Simulation summary

Crystal	System	Method	Remark	Result
an adlayer of atomic O on Al/Cu-terminated θ-CuAl2(101)	1.41 nm² cell	RPBE//rev-vdW-DF2	not checked against measurements; the surface itself rearranges; may be far too high, as forms that rebuild the surface were set aside; the thin slab's top layer has slid	ΔEf per adsorbate at 13.5 nm^-2 vs. O2(g), mean -3.75 eV
overlayer of CN on Al-terminated Ni2Al3(10-11)	A = 1.21 nm²	r2SCAN+rVV10//rev-vdW-DF2	not checked against measurements	mean energy of formation per adspecies at a surface density of 0.8 nm⁻², relative to CH4(g), NH3(g) and H2(g) 1.95 eV; mean energy of formation per adspecies at a surface density of 4.1 nm⁻², relative to CH4(g), NH3(g) and H2(g) 2.14 eV; mean energy of formation per adspecies at a surface density of 5.8 nm⁻², relative to CH4(g), NH3(g) and H2(g) 2.27 eV; mean energy of formation per adspecies at a surface density of 8.3 nm⁻², relative to CH4(g), NH3(g) and H2(g) 2.57 eV